## 4-layer stack of InSe in AbbA BccB CaaC AbbA stacking, registry given bottom first, anions in caps
HSE06-D3(BJ) on r²SCAN+rVV10 geometries results
remark: not checked against measurements; rough at this method's coarser settings
potential step ΔV (upper minus lower vacuum): 2.0 mV
P_2D (out of plane, positive upward): 0.018 pC/m

## bilayer of MoSSe (Se-Mo-S from the bottom) on WSe2 in AbA AbA stacking, stacking listed bottom to top, anions in uppercase, layers strained to a common in-plane lattice constant
optB86b-vdW results
remark: not checked against measurements
potential step ΔV (upper minus lower vacuum): -753.4 mV

## a parallel bilayer of GaSe-type AlS on H-MoTe2 in AbA BccB stacking, sites lettered from the bottom, anions in capitals, strained to a common lattice
rev-vdW-DF2 results
remark: not checked against measurements
potential step ΔV (upper minus lower vacuum): 60.2 mV
interlayer C-mode frequency (rigid-layer approximation): 19.0 1/cm
layer-breathing phonon frequency with the layers treated as rigid: 33.4 1/cm

## parallel-stacked bilayer H-MoTe₂ (AbA BcB), P⊥ = 0.5 GPa, sites bottom → top, anions uppercase
optB86b-vdW results
remark: not checked against measurements
potential step ΔV (upper minus lower vacuum): -64.5 mV
interlayer C-mode frequency (rigid-layer approximation): 17.7 1/cm
layer-breathing phonon frequency with the layers treated as rigid: 27.2 1/cm
valence band splitting at the K point (top two bands): 76 meV
⟨φ⟩_top − ⟨φ⟩_bottom (layer averages of the electrostatic potential at the atoms): -60.5 mV

## van der Waals stack of 5 WS₂ sheets in the order AbA, BaB, AcA, CbC, BcB, registry given bottom first, anions in caps
HSE06-D3(BJ) on r²SCAN+rVV10 geometries results
remark: not checked against measurements
potential step ΔV (upper minus lower vacuum): -99.8 mV
P_2D (out of plane, positive upward): -0.884 pC/m

## AbA CaC-stacked van der Waals heterostructure of monolayer WSSe (Se-W-S, Se side down) on monolayer WSe₂, stacking listed bottom to top, anions in uppercase, layers strained to a common in-plane lattice constant
HSE06-D3(BJ) on r²SCAN+rVV10 geometries results
remark: not checked against measurements
potential step ΔV (upper minus lower vacuum): -694.5 mV

## bilayer of MoSSe (S-Mo-Se from the bottom) on MoSe2 midway between AbA BaB and AbA CbC stacking, stacking listed bottom to top, anions in uppercase, layers strained to a common in-plane lattice constant
HSE06-D3(BJ) on r²SCAN+rVV10 geometries results
remark: not checked against measurements
potential step ΔV (upper minus lower vacuum): 713.5 mV

## anti-aligned HfSe₂ bilayer in the AbC AcB registry, strain: -4% biaxial, stacking order: bottom → top, anions: uppercase
optB86b-vdW results
remark: not checked against measurements; rough, as the gap is nearly or fully closed
potential step ΔV (upper minus lower vacuum): 13.8 mV
interlayer C-mode frequency (rigid-layer approximation): 11.2 1/cm
layer-breathing phonon frequency with the layers treated as rigid: 27.4 1/cm
⟨φ⟩_top − ⟨φ⟩_bottom (layer averages of the electrostatic potential at the atoms): -2.3 mV

## 2L MoS₂ (3R, AbA/BcB), P⊥ = 4 GPa, sites bottom → top, anions uppercase
HSE06-D3(BJ) on r²SCAN+rVV10 geometries results
remark: not checked against measurements
potential step ΔV (upper minus lower vacuum): -99.7 mV

## MoSSe/MoSSe bilayer (AbA BcB, bottom layer S-Mo-Se, top layer Se-Mo-S, both read upward), registry given bottom first, anions in caps
rev-vdW-DF2 results
remark: not checked against measurements
potential step ΔV (upper minus lower vacuum): -40.1 mV
interlayer C-mode frequency (rigid-layer approximation): 18.8 1/cm
layer-breathing phonon frequency with the layers treated as rigid: 31.9 1/cm
valence band splitting at the K point (top two bands): 47 meV
⟨φ⟩_top − ⟨φ⟩_bottom (layer averages of the electrostatic potential at the atoms): -37.1 mV

## parallel bilayer of ZrSe2 on GaSe midway between AbbA BcA and AbbA CaB stacking, stacking listed bottom to top, anions in uppercase, layers strained to a common in-plane lattice constant
rev-vdW-DF2 results
remark: not checked against measurements
potential step ΔV (upper minus lower vacuum): -75.7 mV

## a parallel bilayer of WS2 on MoS2 in AbA CaC stacking, sites lettered from the bottom, anions in capitals, strained to a common lattice
rev-vdW-DF2 results
remark: not checked against measurements
potential step ΔV (upper minus lower vacuum): 97.6 mV
interlayer C-mode frequency (rigid-layer approximation): 20.3 1/cm
layer-breathing phonon frequency with the layers treated as rigid: 33.6 1/cm